Computed values

diffusion of the interstitial O along the Σ3 (112)[1-10] symmetric tilt grain boundary in CsCl-type RhAl by DFT (r2SCAN) (remark: not checked against measurements) → segregation energy from the same defect in bulk RhAl (negative if bound) -1.74 eV